Computed values

We ran CCSD(T)//PBE0-D3(BJ) on the gas-phase reaction Sc(N(CH3)2)3 → Sc(CH3NCH2)(N(CH3)2) + HN(CH3)2 (remark: the same calculation in ωB97M-V missed its lab check on main-group barriers; the saddle lies below the separated products) and found that its single-step activation enthalpy at 298 K is 154.6 kJ mol⁻¹.

We ran PBE0-D3(BJ) on the gas-phase reaction SnMe3(nPr) → SnHMe3 + propene (remark: not checked against measurements) and found that its single-step enthalpy barrier at 298 K is 303.4 kJ mol⁻¹ and its one-step activation entropy at 298 K and 1 bar is -6 J/(mol K).

We ran CCSD(T)//PBE0-D3(BJ) on the gas-phase reaction GaMe2(NEtMe) → GaHMe2 + MeN=CHMe (remark: not checked against measurements) and found that its single-step enthalpy barrier at 298 K is 151.2 kJ mol⁻¹.

When the gas-phase reaction Zn(iPr)2 + H2O → Zn(iPr)(OH) + C3H8 is calculated with PBE0-D3(BJ) (remark: not checked against measurements; the barrier from the reactants' complex may be much higher), the one-step activation enthalpy at 298 K relative to the separated reactants is 67.4 kJ mol⁻¹ and the Eyring activation entropy of one step at 298 K and 1 bar, with separated reactants as reference is -148 J/(mol K).

When the gas-phase formation of Cu(SiH<sub>3</sub>) and SiH<sub>3</sub>Cl from CuCl and Si<sub>2</sub>H<sub>6</sub> by silylation is calculated with PW6B95-D3(BJ)//ωB97X-D3(BJ) (remark: not checked against measurements), the 298 K activation enthalpy for the singlet channel measured from the separated-reactant asymptote is -28.7 kJ mol⁻¹.

We ran CCSD(T)//PBE0-D3(BJ) on the gas-phase reaction Sn(OEt)4 + H2O → Sn(OH)(OEt)3 + EtOH (remark: not checked against measurements; the saddle lies below the separated products; the reactants first form a complex; the barrier from the reactants' complex may be much higher) and found that its one-step activation enthalpy at 298 K relative to the separated reactants is -8.8 kJ mol⁻¹.

When the gas-phase reaction TaCl4(OMe) → TaHCl4 + HCHO is calculated with CCSD(T)//PBE0-D3(BJ) (remark: not checked against measurements; the saddle lies below the separated products), the single-step enthalpy barrier at 298 K is 221.3 kJ mol⁻¹.

When the gas-phase reaction Ir(acac)3 → Ir(acac)2(CH3) + CH3C(O)CHCO (acac: acetylacetonate) is calculated with r2SCAN-D4//PBE0-D3(BJ) (remark: the same calculation in ωB97M-V missed its lab check on main-group barriers; a bond opens before this saddle, over an unknown barrier), the single-step activation enthalpy at 298 K is 352.6 kJ mol⁻¹.

When the gas-phase reaction SiMe(OMe)3 + NH3 → SiMe(NH2)(OMe)2 + MeOH is calculated with PBE0-D3(BJ) (remark: not checked against measurements; the barrier from the reactants' complex may be much higher), the one-step activation enthalpy at 298 K relative to the separated reactants is 111.2 kJ mol⁻¹ and the Eyring activation entropy of one step at 298 K and 1 bar, with separated reactants as reference is -173 J/(mol K).

We ran PBE0-D3(BJ)//ωB97X-D3(BJ) on the gas-phase protolysis Mo(CH2CHCH2)Cp(CO)2 + CH3OH → Mo(CH2CHCH2)(CH3O)(CO)2 + CpH (remark: the same calculation in ωB97M-V missed its lab check on activation energies; the saddle lies below the separated products; part of the path wasn't followed, so the barrier may be higher) and found that its 298 K activation enthalpy for the singlet channel measured from the separated-reactant asymptote is 138.3 kJ mol⁻¹.

When the gas-phase abstraction Ru(cymene)(chd) + OH → Ru(cyclo[C(CH(CH3)2)CHCHC(CH2)CHCH])(chd) + H2O (chd: 1,3-cyclohexadiene, cymene: p-cymene) is calculated with PBE0-D3(BJ)//ωB97X-D3(BJ) (remark: the same calculation in ωB97M-V missed its lab check on activation energies), the H(TS) − H(separated reactants) at 298 K on the doublet (S = 1/2) surface is -63.6 kJ mol⁻¹.

When the gas-phase oxygen atom transfer reaction WO<sub>2</sub>Cl<sub>2</sub> + CO → WOCl<sub>2</sub> + CO<sub>2</sub> is calculated with CCSD(T)//ωB97X-D3(BJ) (remark: the same calculation in ωB97M-V missed its lab check on activation energies; the saddle lies below the separated products; strong spin-orbit coupling is left out; its basis overbinds saddles with such heavy atoms, so the barrier is probably too low), the 298 K activation enthalpy for the singlet channel measured from the separated-reactant asymptote is 118.6 kJ mol⁻¹.

When the gas-phase reaction SiCl(CH3)3 + Si(OOH)(OSiH3)3 → Si(CH3)3(OOSi(OSiH3)3) + HCl (second reactant: a molecular model of a hydroperoxide; surface modeled: silica) is calculated with r2SCAN-D4//ωB97X-D3(BJ) (remark: not checked against measurements), the 298 K activation enthalpy for the singlet channel measured from the separated-reactant asymptote is 93.7 kJ mol⁻¹.

When the gas-phase reaction ZnMe(NiPr2) → ZnHMe + iPrN=CMe2 is calculated with ωB97M(2)//PBE0-D3(BJ) (remark: not checked against measurements), the single-step enthalpy barrier at 298 K is 166.3 kJ mol⁻¹.

We ran r2SCAN+rVV10//PBE0-D3(BJ) on the gas-phase reaction cod → cyclo[CH2CHCHCH2CHCHCHCH] + H2 (cod: 1,5-cyclooctadiene) (remark: the same calculation in ωB97M-V missed its lab check on main-group barriers) and found that its single-step activation enthalpy at 298 K is 250.0 kJ mol⁻¹.

When the gas-phase reaction MoO<sub>2</sub>Br<sub>2</sub> + HCl → MoO<sub>2</sub>BrCl + HBr is calculated with r2SCAN-D4//ωB97X-D3(BJ) (remark: the same calculation in ωB97M-V missed its lab check on activation energies), the 298 K activation enthalpy for the singlet channel measured from the separated-reactant asymptote is 41.5 kJ mol⁻¹.

We ran PBE0-D3(BJ) on the gas-phase reaction P(OEt)3 + NH3 → P(NH2)(OEt)2 + EtOH (remark: not checked against measurements; the barrier from the reactants' complex may be much higher) and found that its one-step activation enthalpy at 298 K relative to the separated reactants is 196.1 kJ mol⁻¹ and its Eyring activation entropy of one step at 298 K and 1 bar, with separated reactants as reference is -163 J/(mol K).

When the gas-phase reaction Zr(NHMe)(OMe)3 → ZrH(OMe)3 + HN=CH2 is calculated with ωB97M-V//PBE0-D3(BJ) (remark: not checked against measurements; the saddle lies below the separated products), the single-step enthalpy barrier at 298 K is 169.0 kJ mol⁻¹, the activation Gibbs energy ΔG‡ at 298 K and 1 bar for a single step is 176 kJ mol⁻¹, the activation Gibbs energy ΔG‡ at 500 K and 1 bar for a single step is 178 kJ mol⁻¹ and the activation Gibbs energy ΔG‡ at 700 K and 1 bar for a single step is 181 kJ mol⁻¹.

We ran PBE0-D3(BJ) on the gas-phase reaction SiH3(NEt2) → SiH3(NHEt) + C2H4 (remark: not checked against measurements) and found that its single-step enthalpy barrier at 298 K is 280.2 kJ mol⁻¹ and its one-step activation entropy at 298 K and 1 bar is -5 J/(mol K).

We ran CCSD(T)//PBE0-D3(BJ) on the gas-phase reaction Zn(NHMe)2 → ZnH(NHMe) + HN=CH2 (remark: not checked against measurements) and found that its single-step enthalpy barrier at 298 K is 175.9 kJ mol⁻¹.

When the gas-phase reaction Ir(iPr-amd)(CO)2 + NH3 → Ir(NH2)(CO)2 + HiPr-amd (iPr-amd: N,N'-diisopropylacetamidinato) is calculated with CCSD(T)//PBE0-D3(BJ) (remark: not checked against measurements; the saddle lies below the separated products; the barrier from the reactants' complex may be much higher), the one-step activation enthalpy at 298 K relative to the separated reactants is 10.2 kJ mol⁻¹.

We ran CCSD(T)//PBE0-D3(BJ) on the gas-phase reaction Ba(OiPr)2 → Ba(OH)(OiPr) + propene (remark: not checked against measurements) and found that its single-step enthalpy barrier at 298 K is 253.9 kJ mol⁻¹.

When the gas-phase reaction Sn(OMe)4 + H2O → Sn(OH)(OMe)3 + MeOH is calculated with CCSD(T)//PBE0-D3(BJ) (remark: not checked against measurements; the saddle lies below the separated products; the reactants first form a complex; the barrier from the reactants' complex may be much higher), the one-step activation enthalpy at 298 K relative to the separated reactants is -11.8 kJ mol⁻¹.

When the gas-phase reaction SeH(OtBu) → SeH(OH) + Me2C=CH2 is calculated with r2SCAN-D4//PBE0-D3(BJ) (remark: not checked against measurements), the single-step enthalpy barrier at 298 K is 186.0 kJ mol⁻¹.

We ran RPBE//ωB97M-V on the gas-phase reaction Si3H8 → Si2H6 + SiH2 (remark: the same calculation in ωB97M-V missed its lab check on main-group barriers; the saddle lies below the separated products) and found that its single-step activation enthalpy at 298 K is 158.1 kJ mol⁻¹.

When the gas-phase reaction SiH<sub>2</sub>Cl<sub>2</sub> + CH<sub>3</sub>CH(CH<sub>3</sub>)OH → SiHCl<sub>2</sub>OCH(CH<sub>3</sub>)<sub>2</sub> + H<sub>2</sub> is calculated with r2SCAN-D4//ωB97X-D3(BJ) (remark: the same calculation in ωB97M-V missed its lab check on activation energies), the 298 K activation enthalpy for the singlet channel measured from the separated-reactant asymptote is 88.3 kJ mol⁻¹.

When the gas-phase reaction Si(NMe2)3(OiPr) → SiH(NMe2)3 + Me2CO is calculated with ωB97M(2)//PBE0-D3(BJ) (remark: not checked against measurements), the single-step enthalpy barrier at 298 K is 287.6 kJ mol⁻¹.

We ran PBE0-D3(BJ)//ωB97X-D3(BJ) on the gas-phase protolysis RuCp2 + CH3OH → Ru(CH3O)Cp + CpH (remark: the same calculation in ωB97M-V missed its lab check on activation energies; the saddle lies below the separated products) and found that its 298 K activation enthalpy for the singlet channel measured from the separated-reactant asymptote is 188.9 kJ mol⁻¹.

When the gas-phase reaction ZrF<sub>4</sub> + HCOOH → Zr(HCOO)F<sub>3</sub> + HF is calculated with ωB97M-V//ωB97X-D3(BJ) (remark: this method missed its lab check on activation energies; the saddle lies below the separated products), the 298 K activation enthalpy for the singlet channel measured from the separated-reactant asymptote is -13.7 kJ mol⁻¹.

We ran CCSD(T)//PBE0-D3(BJ) on the gas-phase reaction Al(tBu)Cl2 → AlHCl2 + Me2C=CH2 (remark: the same calculation in ωB97M-V missed its lab check) and found that its single-step enthalpy barrier at 298 K is 153.9 kJ mol⁻¹.

When the gas-phase ligand-exchange reaction MoCl<sub>5</sub> + SiH<sub>2</sub>I<sub>2</sub> → MoCl<sub>4</sub>I + SiH<sub>2</sub>ClI is calculated with PBE0-D3(BJ)//ωB97X-D3(BJ) (remark: not checked against measurements), the H(TS) − H(separated reactants) at 298 K on the doublet (S = 1/2) surface is 48.2 kJ mol⁻¹.

When the gas-phase protolysis Ir(EtCp)(cod) + HCOOH → Ir(HCOO)(cod) + EtCpH (EtCpH: 1-ethylcyclopentadiene, cod: 1,5-cyclooctadiene) is calculated with ωB97M-V//ωB97X-D3(BJ) (remark: this method missed its lab check on activation energies), the 298 K activation enthalpy for the singlet channel measured from the separated-reactant asymptote is 110.6 kJ mol⁻¹.